formula & symmetry & method & G_VRH [GPa] & isotropic Young's modulus in the Voigt–Reuss–Hill (VRH) scheme [GPa] & elastic stiffness c11 [GPa] & elastic stiffness c12 [GPa] & elastic stiffness c44 [GPa] & Poisson's ratio (Hill) \\
\hline
PdRu₃ & Pm3̄m & PET-OMat-S (machine-learned potential) & 155.4 & 389.7 & 419.1 & 186.4 & 188.6 & 0.254 \\